Compound  Case  Method  Remark  Result
(0001) surface of ruthenium with every fcc hollow occupied by one hydrogen atom  surface Ru atom (bonded to 4 H and 9 Ru; 0.1 Å above the adsorbate-free surface's top heavy atom) beside intact adsorbed NH, coverage 0.99 per nm²  r²SCAN+rVV10  at best metastable, as a reacted form is lower; a bond of the surface opens  shortest bond length Ru-H 1.59 Å; longest bond length Ru-H 1.82 Å; shortest bond length Ru-Ru 2.71 Å; longest bond length Ru-Ru 2.74 Å
bare RuAl(110)  surface Ru atom (bonded to 2 H, 6 Al and 4 Ru; 0.1 Å above the adsorbate-free surface's top heavy atom) beside reacted CoCp2 (split into C10H8Co (on Ru) and 2 × H (on Ru)), coverage 1.00 per nm²  r²SCAN+rVV10  other products may be lower  shortest bond length Ru-H 1.81 Å; longest bond length Ru-H 1.82 Å; shortest bond length Ru-Al 2.58 Å; longest bond length Ru-Al 2.64 Å; shortest bond length Ru-Ru 3.00 Å; longest bond length Ru-Ru 3.05 Å